Calculated properties

Formula  Symmetry  Theory  Average volume per atom [Å³/atom]
In₃GaSe₄  P3m1  PET-OMAD-S+D3(BJ) (machine-learned potential)  26.3